MACE-MPA-0 (machine-learned potential) gives CdGa4Sb4S (R3m) (+0.8% uniaxial strain along [11-20]) a strain energy of 0.351 meV per atom and a uniaxial stress σ (positive in tension) of 0.482 GPa.
MACE-MPA-0 (machine-learned potential) predicts that NiY5Se4 (I4/m, no. 87) (biaxially strained by +0.8% in the (001) plane) has a strain energy of 1.405 meV per atom and an average in-plane normal stress (+ tensile, − compressive) of 1.132 GPa.
N12 predicts that Sb4Te3 (R-3m, no. 166) (uniaxial strain ε = -3% along [11-20]) has a strain energy of 4.406 meV per atom and a uniaxial stress σ (positive in tension) of -1.405 GPa.
PBEsol gives Zn3STe2 (P3m1, no. 156) (uniaxial strain ε = +1% along [1-100]) a strain energy of 0.450 meV per atom and a uniaxial stress σ (positive in tension) of 0.670 GPa.
GFN1-xTB (tight binding) gives Ti5C4N (Immm, no. 71) (biaxially strained by +0.75% in the (010) plane) a strain energy of 1.746 meV per atom and an average in-plane normal stress (+ tensile, − compressive) of 3.460 GPa.
PBEsol gives wurtzite BeO (P63mc) (+1.8% shear strain between [11-20] and [1-100]) a strain energy of 1.083 meV per atom and a σ_shear of 2.814 GPa.
PET-OMat-S (machine-learned potential) gives Nb2CaSrO6 (Pmn2_1, no. 31) (uniaxial strain ε = +1.5% along [010]) a strain energy of 1.417 meV per atom and a uniaxial stress σ (positive in tension) of 2.296 GPa.
MEAM (force field) predicts that bcc chromium (biaxially strained by +1% in the (001) plane, cell otherwise fixed) has a strain energy of 3.315 meV per atom and an average in-plane normal stress (+ tensile, − compressive) of 4.338 GPa.